First-principles data

LAK with a full core hole on r2SCAN geometries run on low-density amorphous structure of InGaZnO4 at 4.75 grams per cubic centimetre, mean spectrum of 32 random O atoms, defect-free, 1 eV broadening, energy scale calibrated to ZnO's measured peak (remark: such values missed their lab check; a learned potential made the glass) finished: O K-edge absorption onset at a cross section of 0.25 Mb = 531.65 eV, O K-edge XAS centroid (528–548 eV) = 538.45 eV, position of the only O K-edge absorption peak = 534.5 eV
r2SCAN with a full core hole run on amorphous In-Zn-O with In:Zn = 1:3, hydroxyl's O at interstitial H (charge +1) (remark: such values missed their lab check; a learned potential made the glass; some sites include a lasting rearrangement of the glass) finished: mean O K-edge absorption onset over 15 sites (cross-section threshold 0.25 Mb, 1 eV broadening, calibrated to the measured ZnO peak) = 533.42 eV, O K-edge XAS leading-edge position at a cross section of 0.25 Mb, minimum over 15 absorbing sites, with 1 eV broadening and energies calibrated to the measured ZnO peak = 532.90 eV, max E_onset of the O K edge (15 sites, σ_abs = 0.25 Mb, broadening 1 eV, aligned to exp. ZnO peak) = 533.90 eV, standard deviation (1σ) of the O K-edge absorption onset over 15 sites = 0.32 eV, photon energy at which the O K-edge cross-section first reaches 0.25 Mb, averaged over the 3 sites bonded to 1 In and 2 Zn (1 eV broadening, calibrated to the measured ZnO peak) = 533.39 eV, photon energy at which the O K-edge absorption cross-section rises to 0.25 Mb (mean of the 9 sites where the absorber is bonded to 3 Zn, 1 eV broadening, calibrated on the experimental ZnO peak) = 533.58 eV
LAK with a full core hole on r2SCAN geometries run on amorphous In-Ga-Zn oxide (In:Ga:Zn = 1:1:2), O atom (neighbours Zn at 1.88 Å (which has 4 O), In at 2.13 Å (5 O), In at 2.26 Å (6 O), In at 2.48 Å (6 O)), defect-free, quenched sample 2, 1 eV broadening, energy scale calibrated to ZnO's measured peak (remark: such values missed their lab check; a learned potential made the glass) finished: O K-edge absorption onset at a cross section of 0.25 Mb = 531.12 eV, O K-edge XAS centroid (528–548 eV) = 538.31 eV, O K-edge XANES peak energy (peak 1 of 4) = 533.0 eV, position of the 2nd of 4 oxygen K-edge absorption peaks = 538.8 eV, energy of the 3rd of 4 peaks in the O K-edge XAS spectrum = 542.0 eV, E_peak (O K-edge XAS, peak 4 of 4) = 545.5 eV
LAK with a full core hole on r2SCAN geometries run on amorphous In-Ga oxide (In:Ga = 1:1), O atom (neighbours Ga at 1.88 Å (which has 5 O), In at 2.14 Å (6 O), In at 2.35 Å (6 O), In at 2.50 Å (6 O)), defect-free, quenched sample 2, rearranged to a lower form, 1 eV broadening, energy scale calibrated to ZnO's measured peak (remark: such values missed their lab check; a learned potential made the glass) finished: O K-edge absorption onset at a cross section of 0.25 Mb = 531.70 eV, O K-edge XAS centroid (528–548 eV) = 538.57 eV, O K-edge XANES peak energy (peak 1 of 3) = 533.8 eV, position of the 2nd of 3 oxygen K-edge absorption peaks = 539.1 eV, energy of the 3rd of 3 peaks in the O K-edge XAS spectrum = 546.5 eV
LAK with a full core hole on r2SCAN geometries run on amorphous In-Ga-Zn oxide (In:Ga:Zn = 1:3:2), O atom (neighbours Ga at 1.87 Å (which has 4 O), Zn at 1.95 Å (4 O), In at 2.15 Å (6 O), In at 2.24 Å (6 O)), defect-free, quenched sample 2, 1 eV broadening, energy scale calibrated to ZnO's measured peak (remark: such values missed their lab check; a learned potential made the glass) finished: O K-edge absorption onset at a cross section of 0.25 Mb = 532.64 eV, O K-edge XAS centroid (528–548 eV) = 538.72 eV, O K-edge XANES peak energy (peak 1 of 2) = 534.3 eV, position of the 2nd of 2 oxygen K-edge absorption peaks = 538.2 eV
LAK with a full core hole on r2SCAN geometries run on a-In–Ga–Zn–O with cation ratio In:Ga:Zn = 3:1:2, O atom (neighbours Ga at 1.95 Å (which has 5 O), In at 2.06 Å (5 O), In at 2.10 Å (6 O)), defect-free, quenched sample 1, 1 eV broadening, energy scale calibrated to ZnO's measured peak (remark: such values missed their lab check; a learned potential made the glass) finished: O K-edge absorption onset at a cross section of 0.25 Mb = 531.53 eV, O K-edge XAS centroid (528–548 eV) = 538.27 eV, O K-edge XANES peak energy (peak 1 of 2) = 534.7 eV, position of the 2nd of 2 oxygen K-edge absorption peaks = 540.1 eV
r2SCAN with half a core hole run on a-In–Ga–Zn–O with cation ratio In:Ga:Zn = 4:2:3, O atom (neighbours Ga at 2.03 Å (which has 5 O), In at 2.07 Å (5 O), In at 2.16 Å (5 O)), defect-free, quenched sample 2, 1 eV broadening, energy scale calibrated to ZnO's measured peak (remark: such values missed their lab check; a learned potential made the glass) finished: O K-edge absorption onset at a cross section of 0.25 Mb = 530.95 eV, O K-edge XAS centroid (528–548 eV) = 538.52 eV, O K-edge XANES peak energy (peak 1 of 4) = 532.8 eV, position of the 2nd of 4 oxygen K-edge absorption peaks = 534.9 eV, energy of the 3rd of 4 peaks in the O K-edge XAS spectrum = 537.0 eV, E_peak (O K-edge XAS, peak 4 of 4) = 540.0 eV
LAK with a full core hole on r2SCAN geometries run on amorphous In-Ga oxide (In:Ga = 3:1), O atom (neighbours In at 2.11 Å (which has 4 O), In at 2.19 Å (6 O), In at 2.27 Å (6 O), In at 2.45 Å (5 O); 2.59 Å from the defect) at an O vacancy (charge +2; the missing O was bonded to 3 In; nearest metals In at 2.3 Å, In at 2.5 Å, In at 2.6 Å, In at 2.6 Å and Ga at 3.5 Å), 1 eV broadening, energy scale calibrated to ZnO's measured peak (remark: such values missed their lab check; a learned potential made the glass) finished: O K-edge absorption onset at a cross section of 0.25 Mb = 530.57 eV, O K-edge XAS centroid (528–548 eV) = 537.69 eV, O K-edge XANES peak energy (peak 1 of 3) = 533.4 eV, position of the 2nd of 3 oxygen K-edge absorption peaks = 535.4 eV, energy of the 3rd of 3 peaks in the O K-edge XAS spectrum = 538.9 eV
r2SCAN with half a core hole run on amorphous In2O3, O atom (neighbours In at 2.03 Å (which has 6 O), In at 2.06 Å (5 O), In at 2.11 Å (6 O)), defect-free, quenched sample 3, 1 eV broadening, energy scale calibrated to ZnO's measured peak (remark: such values missed their lab check; a learned potential made the glass) finished: O K-edge absorption onset at a cross section of 0.25 Mb = 531.13 eV, O K-edge XAS centroid (528–548 eV) = 538.46 eV, O K-edge XANES peak energy (peak 1 of 4) = 533.1 eV, position of the 2nd of 4 oxygen K-edge absorption peaks = 535.2 eV, energy of the 3rd of 4 peaks in the O K-edge XAS spectrum = 539.1 eV, E_peak (O K-edge XAS, peak 4 of 4) = 541.2 eV
r2SCAN with half a core hole run on amorphous In-Zn-O with In:Zn = 1:1, O atom (neighbours Zn at 1.92 Å (which has 4 O), Zn at 2.02 Å (4 O), In at 2.13 Å (6 O), Zn at 2.45 Å (5 O); 2.28 Å from the defect) at an O vacancy (charge 0; the missing O was bonded to 1 In and 3 Zn; nearest metals In at 1.5 Å, Zn at 1.7 Å, Zn at 2.4 Å, Zn at 2.4 Å and In at 3.4 Å), 1 eV broadening, energy scale calibrated to ZnO's measured peak (remark: such values missed their lab check; a learned potential made the glass) finished: O K-edge absorption onset at a cross section of 0.25 Mb = 531.15 eV, O K-edge XAS centroid (528–548 eV) = 538.33 eV, O K-edge XANES peak energy (peak 1 of 3) = 533.6 eV, position of the 2nd of 3 oxygen K-edge absorption peaks = 538.3 eV, energy of the 3rd of 3 peaks in the O K-edge XAS spectrum = 545.3 eV
LAK with a full core hole on r2SCAN geometries run on a-In–Ga–Zn–O with cation ratio In:Ga:Zn = 1:3:6, O atom (neighbours Ga at 1.79 Å (which has 4 O), Ga at 1.82 Å (4 O), Zn at 2.34 Å (5 O)), defect-free, quenched sample 2, 1 eV broadening, energy scale calibrated to ZnO's measured peak (remark: such values missed their lab check; a learned potential made the glass) finished: O K-edge absorption onset at a cross section of 0.25 Mb = 531.89 eV, O K-edge XAS centroid (528–548 eV) = 538.64 eV, O K-edge XANES peak energy (peak 1 of 4) = 533.5 eV, position of the 2nd of 4 oxygen K-edge absorption peaks = 536.6 eV, energy of the 3rd of 4 peaks in the O K-edge XAS spectrum = 540.1 eV, E_peak (O K-edge XAS, peak 4 of 4) = 545.2 eV
r2SCAN with a full core hole run on a-In–Ga–Zn–O with cation ratio In:Ga:Zn = 5:1:6, O atom (neighbours In at 2.09 Å (which has 4 O), In at 2.15 Å (5 O), In at 2.21 Å (5 O), In at 2.44 Å (6 O); 1.77 Å from the defect) at an O vacancy (charge +2; the missing O was bonded to 4 In; nearest metals In at 1.7 Å, In at 2.1 Å, In at 2.3 Å, In at 2.5 Å and Zn at 3.2 Å), 1 eV broadening, energy scale calibrated to ZnO's measured peak (remark: such values missed their lab check; a learned potential made the glass; includes a lasting rearrangement of the glass) finished: O K-edge absorption onset at a cross section of 0.25 Mb = 531.22 eV, O K-edge XAS centroid (528–548 eV) = 538.28 eV, O K-edge XANES peak energy (peak 1 of 5) = 532.8 eV, position of the 2nd of 5 oxygen K-edge absorption peaks = 535.7 eV, energy of the 3rd of 5 peaks in the O K-edge XAS spectrum = 537.6 eV, E_peak (O K-edge XAS, peak 4 of 5) = 539.7 eV
LAK with a full core hole on r2SCAN geometries run on a-In–Ga–Zn–O with cation ratio In:Ga:Zn = 1:2:1, O atom (neighbours Ga at 1.85 Å (which has 4 O), Ga at 1.96 Å (5 O), Zn at 2.08 Å (5 O), In at 2.19 Å (5 O)), defect-free, quenched sample 2, 1 eV broadening, energy scale calibrated to ZnO's measured peak (remark: such values missed their lab check; a learned potential made the glass) finished: O K-edge absorption onset at a cross section of 0.25 Mb = 532.60 eV, O K-edge XAS centroid (528–548 eV) = 538.96 eV, O K-edge XANES peak energy (peak 1 of 3) = 535.2 eV, position of the 2nd of 3 oxygen K-edge absorption peaks = 537.4 eV, energy of the 3rd of 3 peaks in the O K-edge XAS spectrum = 541.1 eV
r2SCAN with a full core hole run on a-In–Ga–Zn–O with cation ratio In:Ga:Zn = 10:1:1, O atom (of a hydroxyl; neighbours Zn at 2.08 Å (which has 4 O), In at 2.18 Å (5 O), In at 2.35 Å (6 O); H at 0.985 Å; 0.99 Å from the defect) at interstitial H (charge +1; as a hydroxyl; nearest metals In at 2.5 Å, In at 2.7 Å, Zn at 2.7 Å, In at 2.9 Å and In at 3.1 Å), 1 eV broadening, energy scale calibrated to ZnO's measured peak (remark: such values missed their lab check; a learned potential made the glass) finished: O K-edge absorption onset at a cross section of 0.25 Mb = 533.60 eV, O K-edge XAS centroid (528–548 eV) = 539.09 eV, O K-edge XANES peak energy (peak 1 of 2) = 536.9 eV, position of the 2nd of 2 oxygen K-edge absorption peaks = 541.2 eV
r2SCAN with half a core hole run on a-In–Ga–Zn–O with cation ratio In:Ga:Zn = 3:1:1, O atom (of a hydroxyl; neighbours In at 2.12 Å (which has 7 O), In at 2.18 Å (6 O); H at 0.992 Å; 0.99 Å from the defect) at interstitial H (charge +1; as a hydroxyl; nearest metals In at 2.4 Å, In at 2.8 Å, Zn at 2.8 Å, In at 2.8 Å and In at 2.9 Å), 1 eV broadening, energy scale calibrated to ZnO's measured peak (remark: such values missed their lab check; a learned potential made the glass) finished: O K-edge absorption onset at a cross section of 0.25 Mb = 532.70 eV, O K-edge XAS centroid (528–548 eV) = 540.02 eV, O K-edge XANES peak energy (peak 1 of 4) = 534.5 eV, position of the 2nd of 4 oxygen K-edge absorption peaks = 536.3 eV, energy of the 3rd of 4 peaks in the O K-edge XAS spectrum = 539.4 eV, E_peak (O K-edge XAS, peak 4 of 4) = 541.5 eV
r2SCAN with a full core hole run on a-In–Ga–Zn–O with cation ratio In:Ga:Zn = 2:1:1, O atom (of a hydroxyl; neighbours In at 2.17 Å (which has 6 O), In at 2.25 Å (6 O), In at 2.29 Å (6 O); H at 0.967 Å; 0.97 Å from the defect) at interstitial H (charge +1; as a hydroxyl; nearest metals In at 2.7 Å, In at 2.7 Å, In at 2.8 Å, In at 3.2 Å and Ga at 3.4 Å), 1 eV broadening, energy scale calibrated to ZnO's measured peak (remark: such values missed their lab check; a learned potential made the glass) finished: O K-edge absorption onset at a cross section of 0.25 Mb = 533.51 eV, O K-edge XAS centroid (528–548 eV) = 539.32 eV, O K-edge XANES peak energy (peak 1 of 2) = 535.7 eV, position of the 2nd of 2 oxygen K-edge absorption peaks = 539.8 eV
r2SCAN with a full core hole run on a-In–Ga–Zn–O with cation ratio In:Ga:Zn = 2:2:1, O atom (of a hydroxyl; neighbours Ga at 1.89 Å (which has 4 O), In at 2.17 Å (6 O); H at 0.994 Å; 0.99 Å from the defect) at interstitial H (charge +1; as a hydroxyl; nearest metals Ga at 2.4 Å, In at 2.5 Å, Ga at 2.7 Å, Ga at 2.8 Å and In at 3.2 Å), 1 eV broadening, energy scale calibrated to ZnO's measured peak (remark: such values missed their lab check; a learned potential made the glass) finished: O K-edge absorption onset at a cross section of 0.25 Mb = 533.41 eV, O K-edge XAS centroid (528–548 eV) = 539.63 eV, position of the only O K-edge absorption peak = 539.3 eV
r2SCAN with half a core hole run on amorphous Ga2O3, O atom (neighbours Ga at 1.85 Å (which has 4 O), Ga at 1.89 Å (5 O), Ga at 2.04 Å (5 O); 2.37 Å from the defect) at an O vacancy (charge +2; the missing O was bonded to 3 Ga; nearest metals Ga at 2.1 Å, Ga at 2.1 Å, Ga at 2.3 Å, Ga at 2.7 Å and Ga at 3.1 Å), 1 eV broadening, energy scale calibrated to ZnO's measured peak (remark: such values missed their lab check; a learned potential made the glass) finished: O K-edge absorption onset at a cross section of 0.25 Mb = 532.80 eV, O K-edge XAS centroid (528–548 eV) = 539.16 eV, O K-edge XANES peak energy (peak 1 of 2) = 534.8 eV, position of the 2nd of 2 oxygen K-edge absorption peaks = 540.4 eV
r2SCAN with half a core hole run on amorphous In-Ga-Zn oxide (In:Ga:Zn = 1:1:4), O atom (of a hydroxyl; neighbours Ga at 1.88 Å (which has 4 O), Zn at 2.05 Å (5 O), Zn at 2.24 Å (5 O); H at 1.010 Å; 1.01 Å from the defect) at interstitial H (charge +1; as a hydroxyl; nearest metals Zn at 2.3 Å, Ga at 2.4 Å, Ga at 2.7 Å, Zn at 2.8 Å and Zn at 3.2 Å), 1 eV broadening, energy scale calibrated to ZnO's measured peak (remark: such values missed their lab check; a learned potential made the glass; includes a lasting rearrangement of the glass) finished: O K-edge absorption onset at a cross section of 0.25 Mb = 534.04 eV, O K-edge XAS centroid (528–548 eV) = 540.49 eV, O K-edge XANES peak energy (peak 1 of 2) = 538.1 eV, position of the 2nd of 2 oxygen K-edge absorption peaks = 541.0 eV